{"compound": "amorphous InGaZnO4 of low density (5.24 g/cm³)", "system": "Ga atom (bonded to 4 O; 3.24 Å from the defect) at an O vacancy holding two H (charge 0; as two H on metals; the missing O was bonded to 2 In and 1 Ga; nearest metals Ga at 1.8 Å, In at 2.3 Å, In at 2.4 Å, Ga at 3.2 Å and Ga at 3.4 Å)", "method": "LAK on r2SCAN geometries", "remark": "such values missed their lab check; a learned potential made the glass", "C_Q(⁷¹Ga) [MHz]": -15.9}
{"compound": "amorphous Ga2O3", "system": "Ga atom (bonded to 4 O; 2.94 Å from the defect) at interstitial H (charge -1; as a hydroxyl; nearest metals Ga at 2.4 Å, Ga at 2.5 Å, Ga at 2.5 Å, Ga at 2.6 Å and Ga at 2.9 Å)", "method": "HSE06 on r2SCAN geometries", "remark": "such values missed their lab check; a learned potential made the glass; metals trap two of the electrons, and in HSE06 such forms are almost never as stable as charge +1", "C_Q(⁷¹Ga) [MHz]": -15.4}